Computed values

When GePd3Pt3Si2 (space group P-62m) is calculated with DFT-PBEsol, the DOS within ~0.2 eV of EF is 0.188 states/eV per atom. We ran RPBE+SOC on GeSb (space group Fm-3m) (+3% biaxial strain in the (001) plane) and found that its DOS at the Fermi level is 0.560 states/eV per atom and its avg. Fermi velocity vF is 12.94 10⁵ m/s.